DFT results

β-Si3N4(0001) with 6.0 OH and 6.0 NH per nm², after adsorbing 0.7 HF per nm², 1.50 nm² cell
functional: r2SCAN+rVV10
remark: the starting surface has a lower form
highest occupied level of the slab's upper half (relative to vacuum): -6.10 eV
lowest unoccupied level of the slab's upper half (relative to vacuum): -0.97 eV

heavily boron-doped GaN (P63mc, 2.78% of the gallium replaced, 1.2×10²¹ dopant atoms/cm³), periodic dopants in charge state q = 0, undoped lattice parameters from r2SCAN, w/o SOC
functional: TASK on r2SCAN geometries
remark: not checked against measurements
dopant scattering potential for electrons (rms matrix element times cell volume, between states 0.61 Å⁻¹ apart and 1.21 eV from the band edge): 41 eV Å³

bare Rh(111), ordered monolayer of the amine C10H6F17N (R-NH2 → RNH2*, R = 1H,1H,2H,2H-perfluorodecyl), 2.3 molecules per nm², 1 per cell
functional: BEEF-vdW on rev-vdW-DF2 geometries
remark: not checked against measurements
reaction energy per molecule (from the uncoated surface and the gas, negative if favourable): -1.59 eV
work function of the uncoated surface: 5.36 eV

the reaction (CH3)3CNH2* → (CH3)3CNH* + H* on Mo(110) precovered with 1.8 CH2CHCHCH2 per nm², 1.12 nm² cell
functional: rev-vdW-DF2
remark: this method missed its lab check on clean surfaces' barriers; the layer has a lower arrangement that the search missed
activation barrier from the adsorbed reactant: 0.66 eV
energy of the transition state less that on the clean surface, both relative to the gas: 0.18 eV

glassy Al₂SiO₅, reaction Si-O + HCl → Si-Cl + H-O of one molecule with one Si-O bond, a single typical 1.61 Å bond between the attacked Si (bound to 4 O) and the leaving O (bound to 2 Si, bond angle 144°)
functional: PBE0-D3(BJ) on r2SCAN+rVV10 geometries
remark: the same calculation in r2SCAN+rVV10 missed its lab check on reaction energies; a learned potential made the glass; other bonds change too; the search is unsure in glasses with a metal; includes a lasting rearrangement of the glass
reaction energy (from the free gas and the empty glass, negative if favourable): 1.99 eV

bare, unpassivated (001) surface of the monoclinic polymorph of HfO₂, C atom (in C4F4; bonded to F and C, and to O of the surface) of reacted hexafluorobutadiene (split into C4F4 (on Hf and O) and 2 × F (on Hf)), adsorbed at an areal density of 0.95/nm²
functional: r2SCAN on r2SCAN+rVV10 geometries
remark: the surface is metastable, as it has a lower form; other products may be lower
Bader charge of C (ground state): 1.56 e

bare tetragonal SrTiO3(001), SrO-ended, ordered monolayer of the phosphonic acid C18H39O3P (R-PO(OH)2 → RPO3H* + H*, R = octadecyl, H* on a surface anion), surface density 2.2 molecules per nm², 2 in each cell
functional: BEEF-vdW on rev-vdW-DF2 geometries
remark: not checked against measurements; protons moved, so the layer isn't quite the equation's product; includes a rearrangement of the surface
reaction energy per molecule (from the uncoated surface and the gas, negative if favourable): -4.35 eV

SiO₂ (space group P4₂/mnm, tetragonal), rutile type, tensile loading in the [001] direction, transverse and shear stresses relaxed
functional: DFT (r2SCAN)
remark: past the first instability in r2SCAN
transverse strain (perpendicular to the load and to [100], at 17.5% tensile strain): -4.0 %
transverse strain (perpendicular to the load and to [100], at 20% tensile strain): -4.4 %
transverse strain (perpendicular to the load and to [100], at 22.5% tensile strain): -4.8 %
transverse strain (perpendicular to the load and to [100], at 25% tensile strain): -5.0 %
transverse strain (perpendicular to the load and to [100], at 27.5% tensile strain): -5.3 %
transverse strain (perpendicular to the load and to [100], at 30% tensile strain): -5.5 %

bare α-Al2O3(1-102), ordered monolayer of the thiol C10H5F17S (R-SH → RS* + H*, R = 1H,1H,2H,2H-perfluorodecyl, H* on a surface anion), 2.74 molecules per nm², 2 per cell
functional: rev-vdW-DF2
remark: this kind of calculation missed its lab check
monolayer thickness (from the uncoated surface's top atom to the molecules', not counting H): 11.1 Å

amorphous 1:4:1 indium-gallium-zinc oxide, O atom (bonded to 3 Ga; 3.71 Å from the defect) at an O vacancy holding one H (charge -1; as H on metal; the missing O was bonded to 1 In, 2 Ga and 1 Zn; nearest metals Zn at 2.1 Å, In at 2.2 Å, Ga at 2.2 Å, Ga at 2.8 Å and Zn at 3.1 Å)
functional: LAK on r2SCAN geometries
remark: such values missed their lab check; a learned potential made the glass; it may ionize in a larger cell; metals trap two of the electrons, and in HSE06 such forms are almost never as stable as charge +1
quadrupole coupling C_Q of ¹⁷O: 2.39 MHz

an O vacancy near the interface of amorphous Al2O3 on ZnO(11-20), 3.5 Å into the amorphous Al2O3 from interface 2, at a site bonded to 3 Al
functional: TASK
remark: one site in one model; a nearby site is lower; a lower state of another sort isn't counted; not converged with the cell's size; a lower structure may be missing; the same calculation in HSE06 missed its lab check
effective correlation energy U (charge +1): 0.49 eV

clean (110)-oriented InAs surface, reaction As(CH3)3(g) → As(CH3)2* + CH3* (dissociative adsorption; As(CH3)2 goes to the As atom and CH3 to the In atom) at two bonded surface atoms (bare In and bare As), cell cross-section 1.57 nm² parallel to the surface
functional: transition-state theory on rev-vdW-DF2//r2SCAN+rVV10
remark: r2SCAN+rVV10 missed its lab check on barriers; a lower path may exist
log10 of the rate of crossing the barrier in s⁻¹ (from the gas at 1 Torr, per free site, 400 °C): -8.6
log10 of the rate of crossing the barrier in s⁻¹ (from the gas at 1 Torr, per free site, 550 °C): -6.6
log10 of the rate of crossing the barrier in s⁻¹ (from the gas at 1 Torr, per free site, 700 °C): -5.2
log10 of the rate constant of crossing the barrier in s⁻¹ (from the adsorbed state, 400 °C): -2.7
log10 of the rate constant of crossing the barrier in s⁻¹ (from the adsorbed state, 550 °C): 0.3
log10 of the rate constant of crossing the barrier in s⁻¹ (from the adsorbed state, 700 °C): 2.3

cubic BAs, point defect Cr_{B}, net spin moment: 2 μB for charge +1, 3 μB for charge 0
functional: DD-r2SCAN
remark: may be a broken-symmetry spin state; such values missed their lab check
emission width at 0 K (electron capture at charge +1): 0.12 eV
emission width at 0 K (hole capture at charge 0): 0.13 eV

hydroxylated (101̄0) surface of wurtzite ZnO (3.0 terminal OH/nm², 3.0 bridging OH/nm², 3.0 H₂O/nm²), band of the Zn-O stretch of OH bonded to Zn (4 modes per cell), cell covering 1.3 square nanometres
functional: r2SCAN+rVV10
remark: such values missed their lab check in r2SCAN+rVV10
harmonic wavenumber (intensity-weighted mean): 482 cm-1
harmonic wavenumber with D in place of H: 465 cm-1

4H-SiC, pair made of an As dopant on a Si site and a vanadium dopant on a Si site, 4H polytype, charge +1, spin 1/2, on the hexagonal site of Si and the quasi-cubic site of Si, about Cs symmetry, nucleus: Si with 4 C at 1.87 to 1.90 Å, 3.04 Å from the atom with the most spin
functional: DD-PBE0 on HSE06 geometries
net spin on the atom (in its Voronoi cell): 0.012 electrons

amorphous Ga2O3, Ga atom (bonded to 4 O; 3.32 Å from the defect) at an O vacancy with one H 2.3 Å away (charge -1; as H on metal; the missing O was bonded to 3 Ga; the metals nearest to the vacant site are Ga at 1.0 Å, Ga at 1.7 Å, Ga at 3.0 Å, Ga at 3.5 Å and Ga at 3.6 Å)
functional: HSE06 on r2SCAN geometries
remark: such values missed their lab check; a learned potential made the glass; metals trap two of the electrons; includes a lasting rearrangement of the glass
quadrupole coupling C_Q of ⁷¹Ga: 11.7 MHz

Cl-terminated Si(100)-(2×1) (one Cl per dimer atom), F atom (bonded to Si of the surface; 2.0 Å below the adsorbate-free surface's top heavy atom) of reacted SF4 (split into F2S (with no bond to the surface) and 2 × F (on Si)), adsorbed at an areal density of 0.85/nm²
functional: r2SCAN+rVV10
remark: other products may be lower
bond length F-Si (to the surface): 1.62 Å

clean (0001) surface of ruthenium, one impact of a neutral 75 eV Ar atom, incidence angle 0° from the normal, aiming point displaced 0.1 Å from the centre of the widest gap between the outermost atoms, closest approach of the incident line 1.46 Å to one topmost Ru and 1.58 Å to another, substrate temperature 0 K, at the moment of largest force on the projectile
functional: r2SCAN+rVV10 on r2SCAN geometries
remark: not checked against measurements; one trajectory, not a mean
potential energy (relative to the slab at rest and the projectile far away): 44.72 eV

6-layer stack of BN in Ab Bc Ca Bc Ab Bc stacking, site letters run upward through the stack, cations lowercase and anions uppercase
functional: HSE06-D3(BJ) on r2SCAN+rVV10 geometries
remark: not checked against measurements
electrostatic potential step (vacuum above minus below): 108.0 mV
out-of-plane 2D polarization (positive upward): 0.956 pC/m

hexagonal La2O3 (space group P-3m1), Zr on La's site next to interstitial H, charge +2, C1 symmetry, local vibrational mode: the highest of 3 found about its light atoms, mainly a stretch of O-H
functional: RPBE at r2SCAN's lattice
remark: the structure may be metastable in r2SCAN; further local modes may be missing; rough, as the stretch pulls hard on its neighbours
harmonic wavenumber: 3092 cm-1

Zn(C₂H₅)₂Cl/W(110) adsorption system
functional: rev-vdW-DF2
remark: this method missed its lab check; a bond is so stretched that an adsorbate may be little more than its pieces; some starts fell apart, so it may be short-lived
formation energy (against Zn(s), CH4(g), HCl(g) and H2(g)): 1.62 eV

H-decorated V_O near the interface between Al₂SiO₅ and GaN(0001), a-Al₂SiO₅/GaN(0001̄) N-face, interface 2, 1.1 Å into the a-Al₂SiO₅
functional: TASK
remark: one site in one model; shallow levels aren't counted; the passivant doesn't stay bonded at the defect; includes a wider rearrangement of the stack; its depth differs with its charge
stable charge with the Fermi level at the VBM of GaN: 3 e
stable charge with the Fermi level at the CBM of GaN: 1 e

HfCp2Cl2 adsorbed on Hf/N-terminated HfN(100)
functional: optB88-vdW//rev-vdW-DF2
remark: the same calculation in rev-vdW-DF2 missed its lab check on binding energies
harmonic free energy of adsorption at 10 Pa (200 °C): -0.67 eV
harmonic free energy of adsorption at 10 Pa (300 °C): -0.39 eV
harmonic free energy of adsorption at 10 Pa (400 °C): -0.13 eV

N out-diffusion at the Al/Ru-terminated RuAl(110) surface, N_sub → N_ads at 1.3 atoms nm⁻², minimum-energy sites, subsurface site taken within the first 2.15 Å
functional: RPBE + harmonic transition-state theory on rescaled rev-vdW-DF2 geometries and vibrations
remark: not checked against measurements
log10 of the rate constant in s⁻¹ (200 °C): 11.5
log10 of the rate constant in s⁻¹ (300 °C): 11.8
log10 of the rate constant in s⁻¹ (400 °C): 12.0

gas-phase dissociative ionization e⁻ + Nb(O)HEt2 → Nb(O)Et2⁺ + H + 2 e⁻
functional: ωB97M-V//ωB97X-D3(BJ)
remark: not checked against measurements
thermochemical threshold energy at 0 K: 9.44 eV

an In vacancy near the interface of Al2O3 on In0.5Ga0.5As(110), 2.6 Å into the In0.5Ga0.5As from interface 2, the lower (110) face of In0.5Ga0.5As against Al2O3, at a site bonded to 4 As, Fermi level at the VBM of In0.5Ga0.5As, against tetragonal In
functional: HISS
remark: one site in one model; includes a wider rearrangement of the stack; a hybrid's energy for a metal is a doubtful reference; not checked against measurements
formation energy (charge 0): 2.88 eV

YAl₃N₄ (space group Cm, monoclinic), point defect Mn_{Al}, alloy with ordered site occupancy, 2a crystallographic site with 4 adjacent nitrogen atoms, 1.95 Å away on average
functional: hybrid DFT (HSE06)
distance from the Mn atom to its nearest neighbour, N (charge -1): 2.05 Å
displacement of the Mn atom from the lattice site (charge -1): 0.03 Å

a-ZrO₂-coated a-SiO₂, Zr atom (bonded to 6 O at 1.94 to 2.55 Å; 2.8 Å from the defect's centre; 1.8 Å into the amorphous ZrO2 from the interface) at interstitial H (charge +1; 0.9 Å into the amorphous ZrO2 from the interface) in a stack
functional: r2SCAN ΔSCF on HSE06 geometries
remark: atoms' shifts narrowly missed their lab check; one small model of the interface; includes a wider rearrangement of the stack
core-level Zr 3d binding-energy shift (relative to the same atom without the defect): 0.13 eV

gas-phase reaction Mo(N(CH3)2)4 + cyclo[OSiH2OSiH2] → Mo(OSiH2OSiH2N(CH3)2)(N(CH3)2)3, second reactant: a molecular model of a siloxane ring of two Si; surface modeled: silica
functional: transition-state theory with Eckart tunneling on r2SCAN-D4//ωB97X-D3(BJ)
remark: not checked against measurements; part of the path wasn't followed, so the barrier may be higher; overstated, as the saddle lies below the reactants
log10 of the rate constant in cm³ molecule⁻¹ s⁻¹ (100 °C, high-pressure limit): -9.6
log10 of the rate constant in cm³ molecule⁻¹ s⁻¹ (200 °C, high-pressure limit): -10.1
log10 of the rate constant in cm³ molecule⁻¹ s⁻¹ (300 °C, high-pressure limit): -11.0
log10 of the rate constant in cm³ molecule⁻¹ s⁻¹ (400 °C, high-pressure limit): -11.6

shorted TiN/PbZr₀.₅Ti₀.₅O₃/TiN ferroelectric capacitor (tetragonal P4mm film, all layers (001)-oriented), 16 cation planes thick, ending in (Zr,Ti)O2 below and PbO above, ordered alloy, rock-salt TiN strained to fit the film, abrupt single-domain model, at the top electrode
functional: PBEsol with a finer k-mesh on r2SCAN+rVV10 geometries
remark: the same calculation in r2SCAN+rVV10 missed its lab check; the electrode is strained by up to 5.5%; sensitive to spin; a band edge may be pinned at the Fermi level; carriers spilled into the film in r2SCAN+rVV10, so barriers and fields reflect a pinned band edge, not the interface; electrons in the film probably pin an interface's barrier; includes any change in the interface's bonding
change in the electron barrier on polarization switching (pointing away from the electrode minus toward it): -0.15 eV

Ta (space group Im3̄m, cubic), randomly distributed substitutional Mg on Ta sites, 6.0 defects per 100 lattice sites
functional: DFT (PBEsol)
root-mean-square displacement of the atoms from their lattice sites: 0.05 Å
largest principal strain against the perfect crystal at equal volume (in any cell, uncertain by up to 2 points): 0.3 %

θ-TaN(0001), with a full layer of NH in the places of the next N, band of the N-H stretch of NH bonded to three Ta (12 modes per cell), cell covering 0.9 square nanometres
functional: DFT (PBEsol)
remark: such values missed their lab check in r2SCAN+rVV10; an idealized termination
harmonic wavenumber (intensity-weighted mean): 3428 cm-1